MgCd2SSe2 in No. 8 by GGA-PBEsol -> lowest q = 0 optical phonon frequency ν_opt (minus sign if imaginary) 46.61 cm⁻¹
TlAgMnSnCl6 in No. 146 by GGA-PBEsol -> atomic volume 26 Å³/atom
CaSnTeO6 in No. 149, +3% uniaxial strain along [1-100], other dimensions held by r²SCAN -> effective mass of electrons 0.41 m0
BaBe2ZnB2O6F2 in No. 147, at 8 GPa by PBE0 -> theoretical bandgap 8.5 eV
ZrTa3 in No. 225, on the lattice of TiTa3 by WC -> theoretical bandgap 0.0 eV
chalcopyrite copper aluminium diselenide, -1% uniaxial strain along [001] by HSE06 -> theoretical bandgap 2.3 eV; vs observed: unstrained CuAlSe2 (chalcopyrite, I-42d): band gap 2.7 eV (direct)
Cs2YbBrCl3 in No. 63 by r²SCAN -> hole conductivity effective mass (directional harmonic mean) 1.846 m0, relative energy vs. Immm ordering -34.19 meV per atom
TaMnAl2 in No. 123, on the lattice of VMnAl2 by GGA-PBEsol (remark: doubtful) -> average vF 3.468 10⁵ m/s
CuCo5 in No. 12 by SevenNet-l3i5 (machine-learned potential) -> atomic volume 11 Å³/atom
Mn5Pt4Au in No. 123 by r²SCAN (remark: not the ground state) -> crystal density 13.60 g/cc, mean nearest-neighbor separation 2.714 Å, lattice parameter along the a axis 2.939 Å, lattice constant c 17.70 Å, average of the 12 shortest interatomic distances from the Mn site 2.800 Å
BaSrCuO2F2 in Cmcm by r2SCAN-L (remark: doubtful: it includes the strain energy of another functional's geometry) -> ΔHf -2.8 eV per atom
ZrSn5Ga2O2 in No. 38 by r2SCAN+D3(BJ)-ATM -> atomic volume 20 Å³/atom
SrRuCoO6 in P-31m by MACE-MPA-0 (machine-learned potential) -> atomic volume 13 Å³/atom
HfZrZnCuSn4 in No. 25 by r²SCAN -> mean density of states in a window of roughly ±0.2 eV centred on EF 0.203 states/eV per atom
Fe4RhPd3 in No. 123 by PBEsol+DMFT -> maximum long-time d-shell magnetic moment in the paramagnetic phase 2.828 μ_B, largest instantaneous d-shell magnetic moment 2.956 μ_B
PbMg3SeTe3 in No. 25 by GGA-PBEsol -> hole conductivity effective mass (directional harmonic mean) 0.701 m0
γ-TiAl in P4/mmm by HSE06 -> atomic volume 16 Å³/atom
Cs2BaCd2Te4 in No. 12 by ωB97X -> theoretical min. direct gap 6.255 eV
BaMg5Cd2 in No. 71 by MACE-MPA-0 (machine-learned potential) -> bulk modulus B0 29 GPa
Ag2CuIn3 in No. 156 by r²SCAN -> mean density of states in a window of roughly ±0.2 eV centred on EF 0.315 states/eV per atom
Ga2InAs2Sb in P3m1 by r²SCAN (remark: doubtful: differences from other cells or methods may come from unequal k-meshes, smearings or other settings) -> bulk modulus B0 58 GPa
cubic perovskite cesium lead tribromide, +0.5% uniaxial strain along [110] by GGA-PBEsol -> effective mass of electrons 0.19 m0
Al8P2As4BiSb in No. 121 by PET-OMat-S (machine-learned potential) -> lowest q = 0 optical phonon frequency ν_opt (minus sign if imaginary) 55.61 cm⁻¹
Y4AsP2Sb in P2/m by r²SCAN -> atomic volume 25 Å³/atom